DFT results

hybrid DFT (HSE06) gives neutral V_O (next to 2 Nb and 1 Ti) in HfNb2O8Ti (C2) (36 atoms per supercell) an average DOS within approximately ±0.4 eV of the Fermi level of 0.072 states/eV per atom, a near-EF spin polarization of 48.58 % and a maximum atom-resolved spin moment of 0.694 μB. DFT (r2SCAN) predicts that Lu_Sc in Al2Ni2Sc (P4/nmm) (1 out of 8) has an average DOS within approximately ±0.4 eV of the Fermi level of 0.626 states/eV per atom. DFT (PBEsol) predicts that Ag_Rh in Ir5Rh (Amm2) (1 out of 6) has an average DOS within approximately ±0.4 eV of the Fermi level of 1.223 states/eV per atom. DFT (r2SCAN) predicts that N5Ti2VZr2 (I4mm) has an average DOS within approximately ±0.4 eV of the Fermi level of 0.511 states/eV per atom. BEEF-vdW predicts that In_Ge (site 2 of 2) in Ge4Sn2Te7 (R-3m) (1 out of 16) has an average DOS within approximately ±0.4 eV of the Fermi level of 0.432 states/eV per atom. BEEF-vdW gives Bi2In6Ni (P31m) an average DOS within approximately ±0.4 eV of the Fermi level of 0.467 states/eV per atom. hybrid DFT (HSE06) predicts that Ga_Pt in BLa2PdPt6 (R-3m) (1 out of 24) has an average DOS within approximately ±0.4 eV of the Fermi level of 0.367 states/eV per atom. DFT (PBEsol) predicts that Bi substituting for Si in Ag2FeSiS4 (Pc) (1 in 4) has an average DOS within approximately ±0.4 eV of the Fermi level of 0.370 states/eV per atom, a near-EF spin polarization of -62.87 %, a net magnetic moment of the simulation cell (spin only) of 16.99 μB and a maximum atom-resolved spin moment of 3.137 μB. hybrid DFT (HSE06) gives CaIn4MnSe8 (R3m) an average DOS within approximately ±0.4 eV of the Fermi level of 0.097 states/eV per atom, a near-EF spin polarization of 92.59 % and a maximum atom-resolved spin moment of 4.581 μB. DFT (LDA) predicts that neutral v_S (site 3 of 4) in Nb2S8VW (Pmm2) (24 atoms per supercell) has an average DOS within approximately ±0.4 eV of the Fermi level of 0.594 states/eV per atom. hybrid DFT (HSE06) gives O6Sr2TaZr (P-1) an average DOS within approximately ±0.4 eV of the Fermi level of 0.203 states/eV per atom. BEEF-vdW predicts that Ag3F8Zn2 (C2/m) has an average DOS within approximately ±0.4 eV of the Fermi level of 0.435 states/eV per atom.